NiAl(110)/O-terminated α-quartz SiO₂(0001) coincidence interface with Mn substituted on Ni sites, optimal segregation site, A = 1.74 nm² per solute, coincidence lattice of 15:8 surface meshes, azimuthal rotation 30°, SiO₂ strained by 2.9% and 0.8% by DFT (r2SCAN) (remark: an idealized interface, with no sites tried inside the SiO2; the partner has distorted) -> distance between the manganese solute and its closest nickel neighbor 2.49 Å, distance between the manganese solute and its closest aluminum neighbor 2.72 Å, distance between the manganese solute and its closest oxygen neighbor 3.14 Å, Bader charge of solute Mn 0.58 e, magnetic moment of the Mn solute (Hirshfeld) 4.08 μB, Voronoi volume of the Mn solute 16.7 Å^3